Simulation summary

Compound & System & Theory & Remark & Result \\
\hline
reaction Ni(iPr-amd)* → Ni* + iPr-amd* on Ni-terminated δ-Ni2Si(100) (axes b < a < c) & iPr-amd: N,N'-diisopropylacetamidinate & r2SCAN+rVV10//rev-vdW-DF2 & the same calculation in rev-vdW-DF2 missed its lab check & activation energy from the adsorbed reactant 0.58 eV \\
Ir(111) with a terrace Cl density of 1.0 per nm² & etch step *Ir + *Cl → IrCl(g) (the Ir is an adatom, and takes Cl from the terrace), periodic surface cell, 1.02 nm² in area & r2SCAN+rVV10 & the saddle may be that of another motion & Bader charge of the reacting Cl atom in the activated complex -0.43 e \\
reaction Hacac* → acac* + H* on Ru/Si-terminated CsCl-type RuSi(110) & Hacac: acetylacetone (enol), acac: acetylacetonate & rev-vdW-DF2 & not checked against measurements & reaction energy relative to isolated adsorbed species, without coadsorbate interactions -0.11 eV \\
aqueous cleavage of the Si-O bond of Si(CH3)3-OSiH3 (a cluster model of a low-k organosilicate) by NH2OH (by its O) & 3 additional explicit H₂O, etchant at 1 mol L⁻¹, associative reaction path & ωB97M-V/SMD//B3LYP-D4 & this method missed its lab check & gas-phase electronic contribution to the activation free energy at 25 °C 208.5 kJ/mol; continuum solvation term of the activation Gibbs energy ΔG‡ at 25 °C -150.8 kJ/mol; ZPE contribution to ΔG‡ at 25 °C 3.7 kJ/mol; thermal enthalpy term ΔH‡_therm of the Gibbs energy of activation at 25 °C 3.4 kJ/mol; entropic component of the activation free energy (−TΔS, 25 °C) 45.0 kJ/mol \\
unmodified ruthenium (0001) & ordered monolayer of the thiol C11H24S (R-SH → RS* + ½ H2, R = undecyl), areal density 4.54 nm⁻², 2-molecule supercell & rev-vdW-DF2 & - & n(gauche) for the tail bonds 0 per cell; mean number of adsorbate–substrate bonds 3 per molecule; mean d(S_mol–Ru_surf) 2.34 Å \\
gas-phase reaction Al(N(CH3)2)(CH3)2 → AlH(CH3)2 + CH3NCH2 & - & ωB97M(2)//PBE0-D3(BJ) & the same calculation in ωB97M-V missed its lab check on main-group barriers; the saddle lies below the separated products & enthalpy barrier at 298 K for one step 166.8 kJ/mol \\
thermal ALD of IrSi on Si-terminated IrSi(011) (axes b < a < c) from Ir(acac)(CO)2, then SiCl4, then H2 & doses: 10 Pa for 2 s then 100 Pa for 10 s then 100 Pa for 10 s, with 5 s purges, acac: acetylacetonate & a mean-field microkinetic model on RPBE//rev-vdW-DF2 (worse than guessing on published processes) & this model missed its lab check; growth from the precursor alone may be false; the precursor already loosens a ligand as it lands; the model has no sink for the precursor's carbon, so any that stays limits growth; saturation is unsure, as dense layers rebuild the surface; no growth of IrSi, with solid SiO2 favoured; that may be false, as this functional puts deposition too far uphill; not yet steady & net growth per cycle (GPC) of Ir at 100 °C 0.00 atoms/nm²; net growth per cycle (GPC) of Si at 100 °C 0.00 atoms/nm² \\
amorphous InGaZnO_x (In/Ga/Zn molar ratio 2/1/2) & In atom (bonded to 5 O; 3.88 Å from the defect) at an O vacancy (charge 0; the missing O was bonded to 1 In, 1 Ga and 2 Zn; nearest metals Zn at 1.6 Å, Ga at 1.8 Å, Zn at 1.8 Å, In at 2.9 Å and Zn at 3.4 Å) & r2SCAN & such values missed their lab check, which had only other elements; a learned potential made the glass & ¹¹⁵In NQCC (C_Q) 207 MHz; asymmetry parameter of the nuclear quadrupole interaction 0.63 \\